A Fe substitutional on Y (Fe_Y) in cubic Y2O3 (charge +1, spin 2, on the Y site with 6 O at a mean 2.28 Å, about Ci symmetry, nucleus: Y with 6 O at 2.23 to 2.33 Å, 4.01 Å from the atom with the most spin, mean of 2 alike) was studied in HSE06 (remark: hardly checked against measurements for such a metal; the isotropic part lacks core polarization), where its yttrium-89 principal hyperfine coupling closest to zero equals -0.28 MHz, its ⁸⁹Y HFC principal value (middle in magnitude) equals -0.37 MHz and its ⁸⁹Y hyperfine A-tensor eigenvalue of largest magnitude equals -0.70 MHz.